We ran DFT-r2SCAN on MgSc2N (space group P63/mmc, no. 194) and found that its density of states within about 0.2 eV of the Fermi energy is 0.931 states/eV per atom.

We ran r2SCAN+rVV10 on a sheet of FeWO4Cl (space group P4/nmm) (2 layers) (remark: not the ground state) and found that its ionization potential (IP) is 8.4 eV.

We ran DFT-r2SCAN on Zn3CdAs4O14 (space group P1, no. 1) and found that its V/N is 12 Å3/atom.

When Ta4GaAlC2(11-20) (space group P-6m2, no. 187) (7.7 Å thick) is calculated with HISS, the work function Φ is 3.9 eV.

We ran DFT-PBEsol on CaZn2Sb2(10-11) (space group P-3m1, no. 164) (6.8 Å thick) and found that its surface energy σ is 0.4 J m-2.

We ran PET-MAD-S 1.6 (machine-learned potential) on the Ga_{Cu} defect in copper aluminum telluride (space group I-42d, no. 122) (1 of 10 replaced) and found that its substitution energy E_sub is 1.0 eV.

We ran DFT-r2SCAN on the As_{N} defect in zinc carbodiimide (space group C2, no. 5) (1 of 16 replaced) and found that its substitution energy E_sub is 2.3 eV.

When the neutral v_{Ba} defect (next to 6 Au and 6 P) in Ba3Au2Zn2P4 (space group P-3m1, no. 164) (33-site supercell) is calculated with DFT-HSE06, the density of states within about 0.4 eV of the Fermi energy is 0.092 states/eV per atom.

When the Au_{Si} defect in β-carborundum (1 of 27 replaced) is calculated with DFT-r2SCAN, the computed electronic gap between occupied and empty levels is 0.000 eV.

When Sc3Mn2IrGe3 (space group Amm2, no. 38) is calculated with N12, the density of states within about 0.4 eV of the Fermi energy is 0.715 states/eV per atom, the DOS spin polarization near EF is -34.66 % and the highest spin moment of any atom is 1.820 μB.

We ran HSE03 on the (010) surface of Sc5HfN6 (space group C2/m) (4.7 Å film) and found that its density of states within about 0.2 eV of the Fermi energy is 0.188 states/eV per atom.

When the neutral v_{Sn} defect (site 2 of 6) in Sn3Ge3Si (space group Imm2, no. 44) (28-site supercell) is calculated with DFT-r2SCAN, the maximum host-atom displacement is 3.290 angstrom.